When a Ga_Ge center in triclinic Ge4SeS3 in P-1 (an ordered alloy, on the 2i site with 3 S neighbours at a mean 2.44 Å) is calculated with HSE06 (remark: not checked against measurements), the highest stable charge state is 1 e and the lowest stable net charge is -1 e. We ran optB88-vdW//rev-vdW-DF2 on the step SiCl2N(CH3)2* → N(CH3)2* + SiCl2* on the tetragonal polymorph of MoSi2, (110) facet, Mo/Si-terminated (remark: the same calculation in rev-vdW-DF2 missed its lab check) and found that its activation energy (Ea) relative to the adsorbed reactant state is 0.95 eV.